Simulation summary

Calculations on CoPd<sub>2</sub> in No. 71 with r²SCAN yield a net magnetic moment μ of 0.9 Bohr magnetons per atom.
Calculations on V<sub>Te</sub><sup>0</sup> in ordered In<sub>0.5</sub>Al<sub>0.5</sub>Te in No. 140 with r2SCAN+rVV10 yield a net moment change per monovacancy (ΔM<sub>vac</sub>) of 0.00 μB.
With r2SCAN+rVV10, we obtain for I<sub>2</sub>Na<sub>2</sub>SrTe in No. 129 an atomic volume of 35 Å³ per atom.
With r²SCAN, we obtain for C<sub>2</sub>Hf<sub>2</sub>NZr in No. 71 a r2SCAN E<sub>ad</sub>(CO) of -1.01 eV.
Calculations on BeZnAsI in P21/m with r2SCAN+rVV10 yield a bulk elastic modulus of 32 GPa.
Calculations on Sc4Ge2AsSe in R-3m (no spin) with r²SCAN yield a formation energy of -1.3 eV/atom.
Calculations on O<sub>12</sub>Te<sub>2</sub>Ti<sub>3</sub> in No. 148 with HSE yield a formation energy of -2.1 eV/atom.
With r2SCAN+rVV10, we obtain for B<sub>8</sub>SbSc<sub>5</sub>Sn in No. 156 an elastic shear modulus of 111 GPa and an E-modulus of 260 GPa.
Calculations on As<sub>2</sub>Ca<sub>3</sub>CdSe<sub>2</sub>Zn in No. 160 with r2SCAN+rVV10 yield an elastic shear modulus of 35 GPa and an E-modulus of 88 GPa.
Calculations on Nd6O7Se2 in P-3m1 with HSE (remark: 4f levels left out) yield a calculated minimum direct band gap of 3.57 eV.
With HSE, we obtain for ordered RaHf<sub>0.5</sub>Ti<sub>0.5</sub>O<sub>3</sub> in No. 225 a calculated minimum direct band gap of 3.92 eV and a calculated band gap with SOC of 3.72 eV.
Calculations on Mo<sub>3</sub>TcV<sub>4</sub> in No. 47 with r²SCAN yield an atomic volume of 14 Å³ per atom.
With GGA-PBEsol, we obtain for MgPt<sub>2</sub>Ti in No. 225 an elastic shear modulus of 29 GPa and an E-modulus of 83 GPa.
Calculations on Ba<sub>2</sub>KO<sub>9</sub>Ta<sub>2</sub>V in No. 164 with r²SCAN yield an atomic volume of 13 Å³ per atom.
With r2SCAN+rVV10, we obtain for Sr2Y3Pd9P7 in P-6 an atomic volume of 17 Å³ per atom.
With HSE, we obtain for Mg<sub>2</sub>O<sub>6</sub>PbZr in No. 146 a calculated minimum direct band gap of 3.29 eV and a calculated band gap with SOC of 3.30 eV.
Calculations on B<sub>3</sub>CsMg<sub>4</sub>N<sub>6</sub> in No. 2 with HSE yield a calculated minimum direct band gap of 3.92 eV.
Calculations on V<sub>O</sub><sup>0</sup> in Ba<sub>6</sub>Cu<sub>6</sub>La<sub>3</sub>O<sub>25</sub>Ta<sub>3</sub> in No. 25 with r²SCAN yield a net moment change per monovacancy (ΔM<sub>vac</sub>) of 0.34 μB.
With r²SCAN, we obtain for Ti3Ag2Al4 in I4/mmm a formation energy of -0.3 eV/atom.
Calculations on Ni17Rh2O20 in P-1 with r2SCAN+U yield a largest local moment of 1.67 μB, a volume magnetization μ<sub>0M</sub> of 0.00 T and an energy gain of the FM state over the most stable alternative spin configuration of -87 meV per magnetic atom.
With r²SCAN, we obtain for MoN<sub>4</sub>Sc<sub>2</sub>Zr (10-1) in No. 13 a WF of 2.4 eV.
Calculations on Al<sub>3</sub>Ni<sub>4</sub>Y<sub>2</sub> in No. 64 with r²SCAN yield a net magnetic moment μ of 0.0 Bohr magnetons per atom.
With r²SCAN, we obtain for KIr2P2F in I4/mmm a formation energy of -1.2 eV/atom.
With r2SCAN+rVV10, we obtain for Hg2Cd5Zn2Te3Se6 in C2 a formation energy of -0.6 eV/atom.